{"compound": "PdAl", "space_group": "No. 198", "method": "r²SCAN", "B0 [GPa]": 166}
{"compound": "Pd2Ni3GeSi3", "space_group": "Amm2", "method": "GGA-PBEsol", "atomic volume [Å³ per atom]": 13}
{"compound": "NbCu7", "space_group": "No. 225", "method": "GGA-PBEsol", "remark": "doubtful: a missing or small moment may come from starting with too little spin, or none", "magnetic moment per atom [μB/atom]": 0.0}
{"compound": "TaCoPt2Al4", "space_group": "P4/mmm", "method": "GGA-PBEsol", "density [g/cm³]": 10.77, "mean nearest-neighbour distance [angstrom]": 2.663, "lattice parameter a [angstrom]": 4.031, "unit cell dimension c [angstrom]": 7.004, "mean bond length between the Pt site and its 12 nearest neighbours [angstrom]": 2.720}
{"compound": "YPt2B2C", "space_group": "No. 139", "system": "+1% uniaxial strain along [001]", "method": "GGA-PBEsol", "calculated band gap [eV]": 0.0, "experimental value": "unstrained YPt2B2C (LuNi2B2C type, I4/mmm): band gap 0 eV (a metal, no gap)"}
{"compound": "La2Au6Zn", "space_group": "P-3m1", "method": "optB88-vdW", "DOS within ~0.2 eV of EF [states/eV per atom]": 0.423}
{"compound": "orthorhombic Bi2Se3", "space_group": "No. 62", "method": "GGA-PBEsol", "remark": "doubtful", "harmonic mean of the directional hole effective masses [m_e]": 0.312, "experimental value": "Bi2Se3 (R-3m): hole mass 0.12 m_e"}
{"compound": "CaLa2RhO6", "space_group": "No. 148", "system": "-1.5% biaxial strain in the (0001) plane", "method": "GGA-PBEsol", "atomic volume [Å³ per atom]": 13}
{"compound": "Cs2Rb2TeSe", "space_group": "No. 15", "system": "Imma order", "method": "GGA-PBEsol", "remark": "doubtful: it relaxed to a cell whose proportions differ from the given one's by over 8%", "atomic volume [Å³ per atom]": 49}
{"compound": "Na2AgTl3S6", "space_group": "No. 12", "system": "+1.5% biaxial strain in the (001) plane", "method": "GGA-PBEsol", "E_strain [meV per atom]": 2.788, "average in-plane stress (σxx + σyy)/2 (tensile > 0) [GPa]": 1.374}
{"compound": "Ti2IrPtNi2Al2", "space_group": "P-4m2", "method": "PET-OMat-S (machine-learned potential)", "min. optical phonon freq. at Γ (imag. as negative) [cm⁻¹]": -36.16}
{"compound": "Li3TeS3F", "space_group": "No. 160", "method": "GGA-PBEsol", "atomic volume [Å³ per atom]": 20}
{"compound": "HgBrI", "space_group": "No. 36", "system": "at 4 GPa", "method": "rev-vdW-DF2", "atomic volume [Å³ per atom]": 29}
{"compound": "Ti4PAsSb2", "space_group": "No. 10", "method": "PET-OMAD-S (machine-learned potential)", "B0 [GPa]": 110}
{"compound": "SrIn", "space_group": "No. 63", "method": "MS1", "ΔHf [eV atom⁻¹]": -0.5}
{"compound": "ZrTa4Mo", "space_group": "No. 38", "system": "+3% biaxial strain in the (010) plane, other dimensions held", "method": "GGA-PBEsol", "DOS within ~0.2 eV of EF [states/eV per atom]": 1.356, "E_strain [meV per atom]": 37.33, "average in-plane stress (σxx + σyy)/2 (tensile > 0) [GPa]": 10.54}